Formula; Space group; System; Method; Remark; Result
orthorhombic Cu₃Al; Pmmn, orthorhombic; anti-site disordering, long-range atomic order 0.00, ordered limit 1, random limit 0; GGA-PBEsol; -; "typical Al–Al nearest-neighbor distance 2.66 angstrom; typical shortest Al–Cu distance for each Al atom 2.49 angstrom; typical Cu–Cu nearest-neighbor distance 2.53 angstrom"
Ta2N; P-3m1; randomly placed Al atoms on Ta sites, 12.1 per 100 lattice sites, or 18% of the Ta sites; GGA-PBEsol; -; "typical Al–Al nearest-neighbor distance 2.88 angstrom; typical shortest Al–N distance for each Al atom 2.10 angstrom; typical shortest Al–Ta distance for each Al atom 2.82 angstrom; typical N–N nearest-neighbor distance 2.90 angstrom; typical shortest N–Ta distance for each N atom 2.14 angstrom; typical Ta–Ta nearest-neighbor distance 2.91 angstrom"
trigonal Ni₂Al₃; P-3m1, trigonal; randomly distributed substitutional Ni on Al sites, 12.0 defects per 100 lattice sites, i.e. 20% of the Al sublattice; GGA-PBEsol; -; "typical Al–Al nearest-neighbor distance 2.74 angstrom; typical shortest Al–Ni distance for each Al atom 2.37 angstrom; typical Ni–Ni nearest-neighbor distance 2.40 angstrom"
RhAl; Pm-3m; randomly placed Al vacancies, 2.8 per 100 lattice sites, or 6% of the Al sites; GGA-PBEsol; -; "typical Al–Al nearest-neighbor distance 2.93 angstrom; typical shortest Al–Rh distance for each Al atom 2.53 angstrom; typical Rh–Rh nearest-neighbor distance 2.95 angstrom"
monoclinic CuAl; C2/m, monoclinic; Al lattice sites left vacant at random, 6.0 defects per 100 lattice sites, i.e. 12% of the Al sublattice; GGA-PBEsol; -; "typical Al–Al nearest-neighbor distance 2.82 angstrom; typical shortest Al–Cu distance for each Al atom 2.44 angstrom; typical Cu–Cu nearest-neighbor distance 2.50 angstrom"
Re2Al; I4/mmm; randomly placed Al atoms on Re sites, 6.2 per 100 lattice sites, or 9% of the Re sites; GGA-PBEsol; -; "typical Al–Al nearest-neighbor distance 2.73 angstrom; typical shortest Al–Re distance for each Al atom 2.61 angstrom; typical Re–Re nearest-neighbor distance 2.60 angstrom"
a-Ta₄₈Al₁₂C₄₀; -; quenched from the melt; GGA-PBEsol; "some light atoms bonded to each other; one sample is partly crystalline; a learned potential made the glass"; "typical Al–Al nearest-neighbor distance 2.70 angstrom; typical Al→C NN distance 2.08 angstrom; typical Al→Ta NN distance 2.72 angstrom; typical C–C nearest-neighbor distance 2.86 angstrom; typical C→Ta NN distance 2.12 angstrom; typical Ta–Ta nearest-neighbor distance 2.87 angstrom"
PdAl; P213; randomly placed Al vacancies, 6.2 per 100 lattice sites, or 12% of the Al sites; GGA-PBEsol; -; "typical Al–Al nearest-neighbor distance 2.95 angstrom; typical shortest Al–Pd distance for each Al atom 2.53 angstrom; typical Pd–Pd nearest-neighbor distance 2.93 angstrom"
cubic titanium nitride; Fm-3m, cubic; randomly distributed substitutional Al on Ti sites, 5.8 defects per 100 lattice sites, i.e. 12% of the Ti sublattice; GGA-PBEsol; -; "typical Al–Al nearest-neighbor distance 2.92 angstrom; typical shortest Al–Ti distance for each Al atom 2.97 angstrom; typical shortest Al–N distance for each Al atom 2.02 angstrom; typical Ti–Ti nearest-neighbor distance 2.93 angstrom; typical shortest Ti–N distance for each Ti atom 2.08 angstrom; typical N–N nearest-neighbor distance 2.91 angstrom"
a-Ir₈₀Al₂₀; -; quenched from the melt; GGA-PBEsol; a learned potential made the glass; "typical Al–Al nearest-neighbor distance 2.99 angstrom; typical Al→Ir NN distance 2.47 angstrom; typical Ir–Ir nearest-neighbor distance 2.59 angstrom"
a-Ti₃Al; -; quenched from the melt; GGA-PBEsol; a learned potential made the glass; "typical Al–Al nearest-neighbor distance 2.66 angstrom; typical Al→Ti NN distance 2.66 angstrom; typical Ti–Ti nearest-neighbor distance 2.65 angstrom"
LiAl; Fd-3m; randomly placed Al vacancies, 6.2 per 100 lattice sites, or 12% of the Al sites; GGA-PBEsol; many defects may have changed form on relaxing; "typical Al–Al nearest-neighbor distance 2.68 angstrom; typical shortest Al–Li distance for each Al atom 2.71 angstrom; typical Li–Li nearest-neighbor distance 2.68 angstrom"
tetragonal titanium aluminide; P4/mmm, tetragonal; anti-site disordering, long-range atomic order 0.75, ordered limit 1, random limit 0; GGA-PBEsol; -; "typical Al–Al nearest-neighbor distance 2.79 angstrom; typical shortest Al–Ti distance for each Al atom 2.78 angstrom; typical Ti–Ti nearest-neighbor distance 2.78 angstrom"
Ta; Im-3m; randomly placed Al atoms on Ta sites, 12.0 per 100 lattice sites; GGA-PBEsol; -; "typical Al–Al nearest-neighbor distance 3.19 angstrom; typical shortest Al–Ta distance for each Al atom 2.79 angstrom; typical Ta–Ta nearest-neighbor distance 2.79 angstrom"
TaN; Fm-3m; randomly placed Al atoms on Ta sites, 5.8 per 100 lattice sites, or 12% of the Ta sites; GGA-PBEsol; the perfect host distorts too; "typical Al–Al nearest-neighbor distance 2.98 angstrom; typical shortest Al–Ta distance for each Al atom 3.05 angstrom; typical shortest Al–N distance for each Al atom 1.99 angstrom; typical Ta–Ta nearest-neighbor distance 2.84 angstrom; typical shortest Ta–N distance for each Ta atom 2.16 angstrom; typical N–N nearest-neighbor distance 2.82 angstrom"
tetragonal dimolybdenum nitride; I4₁/amd, tetragonal; randomly distributed substitutional Al on Mo sites, 6.2 defects per 100 lattice sites, i.e. 9% of the Mo sublattice; GGA-PBEsol; "the perfect host distorts too; even the perfect host changes shape in PBEsol, so it may not keep this structure"; "typical Al–Al nearest-neighbor distance 3.18 angstrom; typical shortest Al–N distance for each Al atom 1.98 angstrom; typical shortest Al–Mo distance for each Al atom 2.71 angstrom; typical N–N nearest-neighbor distance 2.78 angstrom; typical shortest N–Mo distance for each N atom 2.08 angstrom; typical Mo–Mo nearest-neighbor distance 2.73 angstrom"